First-principles data

Compound  Symmetry  Case  Theory  Result
Li3Ni3AgO8  R-3m, #166  under biaxial strain of +3% in the (0001) plane, other dimensions fixed  SevenNet-l3i5 (machine-learned potential)  energy relative to the unstrained cell 12.13 meV/atom; mean in-plane stress, positive in tension 6.236 GPa
hexagonal tungstia  P6/mmm, #191  +1% uniaxial strain parallel to [11-20]  PBE  energy relative to the unstrained cell 1.516 meV/atom; uniaxial stress, positive in tension 3.431 GPa
Al2PAs  P-4m2, #115  biaxially strained by -2.4% in the (001) plane  PET-MAD-S 1.6 (machine-learned potential)  energy relative to the unstrained cell 9.203 meV/atom; mean in-plane stress, positive in tension -2.953 GPa
CsBa2AsBr2  P-6m2, #187  biaxially strained by +0.75% in the (0001) plane  PBE  energy relative to the unstrained cell 0.648 meV/atom; mean in-plane stress, positive in tension 0.326 GPa
manganese(III) orthophosphate  Cmcm, #63  under biaxial strain of +2% in the (001) plane, other dimensions fixed  SevenNet-0 (machine-learned potential)  energy relative to the unstrained cell 5.533 meV/atom; mean in-plane stress, positive in tension 3.676 GPa
Au2AsPO8  C2, #5  biaxially strained by +0.5% in the (001) plane  SevenNet-l3i5 (machine-learned potential)  energy relative to the unstrained cell 0.113 meV/atom; mean in-plane stress, positive in tension 0.228 GPa
Sn2OF2  C2/m, #12  under biaxial strain of +1% in the (001) plane, other dimensions fixed  LDA  energy relative to the unstrained cell 0.943 meV/atom; mean in-plane stress, positive in tension 0.904 GPa
InCuGa2O4  P-6m2, #187  biaxially strained by -1.6% in the (10-10) plane  PBE  energy relative to the unstrained cell 6.642 meV/atom; mean in-plane stress, positive in tension -5.531 GPa